First-principles data

The reaction O-InMe2* + NH3 → O-InMe(NH2)* + CH4 (co-reactant's ligand exchange; following O-H* + InMe3 → O-InMe2* + CH4; the grafted In is bonded to one O and one OH of the surface) on α-cristobalite SiO2(101) with 4.9 single Si-OH groups per nm² (periodic surface cell, 1.63 nm²) was studied in r2SCAN+rVV10, where its lower bound on the imaginary frequency of the transition state equals 1051 cm^-1.